First-principles data

r2SCAN+rVV10 predicts that the TaN/o-Hf$_{0.5}$Zr$_{0.5}$O$_{2}$/TaN stack in short circuit ((001)-oriented Pca2_1 film, Ta-terminated (111) electrodes) (8 cation planes thick, ordered alloy, rock-salt TaN strained to fit the film, abrupt single-domain model, polarization counted from cubic fluorite, with 1/2 O removed for each outermost cation at its top interface, polarized away from the top interface, at the interface that the polarization points away from) (remark: not checked against measurements; an electrode reconstructed) has a N$_{contacts}$/A for O(film)–Ta(electrode) of 11.4 per nm², a minimum distance between O in the film and Ta in the electrode of 2.12 angstrom, an avg. contact length, film O to electrode Ta of 2.18 angstrom, a N$_{contacts}$/A for Hf(film)–Ta(electrode) of 13.9 per nm², a minimum distance between Hf in the film and Ta in the electrode of 2.94 angstrom and an avg. contact length, film Hf to electrode Ta of 3.40 angstrom.